Task: estimate the r²SCAN+rVV10 result for Cu2Al2Te3Se (No. 5).
Answer: bulk/shear modulus ratio 2.22, v_l 4.36 km/s, transverse speed of sound 2.32 km/s, average acoustic velocity 2.59 km/s, Debye temperature (Θ_D) 262 K and lower limit of lattice thermal conductivity 0.58 W/mK

Q: What does DFT-r2SCAN give for FeRh6Pt5 (No. 71)?
A: The maximum ρλ over the transport axes is 11.9 ×10⁻¹⁶ Ω m².

Task: estimate the DFT-r2SCAN result for KTP-type potassium germanyl phosphate.
Answer: mean atoms-in-molecules (AIM) charge on K 0.88 e, mean atoms-in-molecules (AIM) charge on Ge 2.62 e, mean atoms-in-molecules (AIM) charge on P 3.89 e and mean atoms-in-molecules (AIM) charge on O -1.48 e

Task: estimate the DFT-r2SCAN result for Na (Im-3m).
Answer: 450 nm reflectance 94 %, 550 nm reflectance 96 %, 633 nm reflectance 96 % and 650 nm reflectance 97 %

Task: estimate the DFT-r2SCAN result for Nb4NiP (No. 124).
Answer: absorption cross section per unit volume of a small sphere in water from 400 to 700 nm 11 μm²/μm³ and absorption cross section per unit volume of a small sphere in water from 700 to 1350 nm 3.1 μm²/μm³

Task: estimate the DFT-r2SCAN result for Ba3AgSn3 (No. 12).
Answer: n(Ba 5p) per atom summed over filled states 6.0, normalized first moment of the occupied Ba 5p projected density of states about E_F -13.90 eV, n(Ag 4d) per atom summed over filled states 9.9, normalized first moment of the occupied Ag 4d projected density of states about E_F -4.57 eV, n(Sn 5s) per atom summed over filled states 1.6 and normalized first moment of the occupied Sn 5s projected density of states about E_F -6.88 eV

Q: What does r²SCAN shifted to the HSE06 gap give for K2Zr(PO4)2 (No. 147)?
A: The direct absorption onset at α = 1 μm⁻¹ is 6.62 eV, the computed energy difference ΔE (absorption onset minus band gap) is 0.04 eV, the direct absorption onset at α = 10 μm⁻¹ is 6.65 eV, the α_direct at λ = 589 nm is 0.00 per μm and the ideal solar cell efficiency for a 0.5 μm thick absorber with direct absorption only is 0.0 %.

Task: estimate the DFT-r2SCAN result for LaNi4Cu8 (No. 139).
Answer: absorption cross section per unit volume of a small sphere in water from 400 to 700 nm 16 μm²/μm³ and absorption cross section per unit volume of a small sphere in water from 700 to 1350 nm 5.2 μm²/μm³

Q: What does DFT-r2SCAN give for Zr2PtAl (Amm2)?
A: The V_zz(Al) is 2.37 ×10²¹ V/m², the (V_xx − V_yy)/V_zz at the Al site is 0.24, the magnitude of C_Q(Al) is 8.40 MHz and the highest-frequency Al NQR line is 2.49 MHz.

Task: estimate the DFT-r2SCAN result for Ag3AuZn2 (No. 12).
Answer: mean atoms-in-molecules (AIM) charge on Ag -0.05 e, mean atoms-in-molecules (AIM) charge on Au -0.57 e and mean atoms-in-molecules (AIM) charge on Zn 0.35 e

Task: estimate the r²SCAN+rVV10 result for CsAl(NH2)4 (No. 85).
Answer: mean atoms-in-molecules (AIM) charge on Cs 0.84 e, mean atoms-in-molecules (AIM) charge on Al 2.52 e, mean atoms-in-molecules (AIM) charge on N -1.57 e and mean atoms-in-molecules (AIM) charge on H 0.36 e

Q: What does DFT-r2SCAN give for YCo2Al3 (No. 74)?
A: The V_zz(Y) is 9.79 ×10²¹ V/m², the (V_xx − V_yy)/V_zz at the Y site is 0.21, the V_zz(Co) is -6.21 ×10²¹ V/m², the (V_xx − V_yy)/V_zz at the Co site is 0.41, the magnitude of C_Q(Co) is 63.0 MHz and the highest-frequency Co NQR line is 13.3 MHz.

Q: What does r²SCAN+rVV10 give for Y6RuCl10 (No. 2)?
A: The nearest-neighbour bond length d(Y–Ru) is 2.59 Å and the nearest-neighbour bond length d(Y–Cl) is 2.65 Å.

Task: estimate the DFT-r2SCAN result for Ba3Sn5 (No. 63).
Answer: absorption cross section per unit volume of a small sphere in water from 400 to 700 nm 14 μm²/μm³ and absorption cross section per unit volume of a small sphere in water from 700 to 1350 nm 5.3 μm²/μm³

Task: estimate the r²SCAN+U result for LiNiAmF6 (No. 163).
Answer: computed band-gap energy 0.81 eV

Q: What does DFT-r2SCAN give for Zr2GaN (No. 160)?
A: The mean atoms-in-molecules (AIM) charge on Zr is 1.50 e, the mean atoms-in-molecules (AIM) charge on Ga is -1.05 e and the mean atoms-in-molecules (AIM) charge on N is -1.94 e.

Q: What does r²SCAN+rVV10 give for C6H20CuN10 (No. 2)?
A: The effective density of states for holes at T = 300 K is 6.6e+20 cm^-3, the energy offset ΔE to the next same-spin valence band is 0.51 eV and the ΔE to VB top of opposite spin is 0.35 eV.

Task: estimate the DFT-r2SCAN result for LuCuO3 (No. 62).
Answer: n(Lu 5d) per atom summed over filled states 1.2, mean energy of the filled lutetium 5d states measured from the valence band edge -3.23 eV, n(Lu 4f) per atom summed over filled states 14, mean energy of the filled lutetium 4f states measured from the valence band edge -2.08 eV, n(Cu 3d) per atom summed over filled states 9.0 and mean energy of the filled copper 3d states measured from the valence band edge -3.05 eV

Task: estimate the DFT-r2SCAN result for Th2FeB10 (No. 55).
Answer: n(B 2p) per atom summed over filled states 2.4 and normalized first moment of the occupied B 2p projected density of states about E_F -5.20 eV

Q: What does DFT-r2SCAN give for ScNbGa (P4/nmm)?
A: The Sc 3d PDOS at E_F (states/eV/Sc atom) is 0.35, the Nb 4d PDOS at E_F (states/eV/Nb atom) is 0.44, the Ga 4s PDOS at E_F (states/eV/Ga atom) is 0.006 and the Ga 4p PDOS at E_F (states/eV/Ga atom) is 0.19.

Task: estimate the r²SCAN+rVV10 result for La8CoIr3 (No. 166).
Answer: mass density 7.89 g/cm3

Q: What does DFT-r2SCAN give for Li6PS5At (Cc)?
A: The mean atomic volume is 20.5 Å3/atom.

Q: What does r²SCAN shifted to the HSE06 gap give for Ag3B6O10I (No. 62)?
A: The n_∞ is 1.78, the high-frequency dielectric constant ε_∞ is 3.16, the index of refraction at 589 nm is 1.81, the Δn (long-wavelength limit) is 0.035, the birefringence value (Δn) at λ = 589 nm is 0.042 and the Abbe value is 36.

Task: estimate the DFT-r2SCAN result for Sr2LaRh (P4/nmm).
Answer: mean atoms-in-molecules (AIM) charge on Sr 0.22 e, mean atoms-in-molecules (AIM) charge on La 1.24 e and mean atoms-in-molecules (AIM) charge on Rh -1.69 e